The (V_O + Ba_Hf) complex in monoclinic HfO2 in P2_1/c, No. 14 (O site with 3 Hf ligands, mean bond length 2.08 Å, net spin moment 0 μB when the charge is -2 and 1 μB when it is -3) was studied in HISS (remark: the host also self-traps holes; such values missed their lab check), where its emission linewidth at 0 K for hole capture by the -3 charge state equals 0.50 eV.
Within HISS, the (Si_i + Sb_Si) complex in Si-I (total spin moment of 1 μB in the 0 charge state and 0 μB in the -1 charge state) (remark: it has rearranged away from the named sites; such values missed their lab check) is found to have a PL band width W(0 K) for electron capture by the 0 state of 0.07 eV and an emission linewidth at 0 K for hole capture by the -1 charge state of 0.07 eV.
The point defect Mn_Ti in rutile TiO2 in P4_2/mnm, No. 136 (total spin moment of 3 μB in the 0 charge state and 4 μB in the -1 charge state) was studied in DD-r2SCAN (remark: depends on the cell's size; the host also self-traps holes; such values missed their lab check), where its emission linewidth at 0 K for hole capture by the -1 charge state equals 0.50 eV.
The (V_Al + Sc_Al) complex in wurtzite AlN (total spin moment of 2 μB in the -1 charge state and 1 μB in the -2 charge state) was studied in HISS (remark: such values missed their lab check), where its PL band width W(0 K) for electron capture by the -1 state equals 0.59 eV and its emission linewidth at 0 K for hole capture by the -2 charge state equals 0.58 eV.